DFT results

Q: What does HSE06 give for interstitial O near the interface of SiO2 on the polar faces of Al0.25Ga0.75N (0.3 Å into the amorphous SiO2 from interface 2, the N face, (000-1), of Al0.25Ga0.75N against SiO2, bonded to 1 Ga + 1 O + 1 Si at charge +2, bonded to 1 Ga + 1 Si at charge -2) (remark: one site in one model; the defect moves or rebonds away from this site; this method missed its lab check; includes rebonding)?
A: The E_T,vert(+1→0) − E_V(Al0.25Ga0.75N) is 1.94 eV, the E_relax after vertical transition (+1 → 0) is 1.85 eV and the configuration coordinate displacement ΔQ for the +1/0 transition is 3.9 amu^½ Å.